Simulation summary

## amorphous InGaZnO4 quenched at 3 K/ps, Zn atom (bonded to 4 O; to 5 O without the defect; 3.63 Å from the defect) at interstitial H (charge -1; as H on metal; nearest metals Zn at 1.6 Å, Zn at 1.7 Å, Ga at 2.7 Å, In at 2.9 Å and In at 3.3 Å)
r2SCAN results
remark: such values missed their lab check; a learned potential made the glass; usually not the lowest form at this charge
quadrupole coupling C_Q of ⁶⁷Zn: 21.4 MHz
field-gradient asymmetry η: 0.13